First-principles data

Q: What does DFT-HSE06 give for the neutral W_Mo defect in ordered W₀.₅Mo₀.₅STe (P3m1, no. 156) (24 atoms per supercell)?
A: The calculated widest gap near the Fermi level is 0.884 eV and the calculated gap between filled and empty levels is 0.884 eV.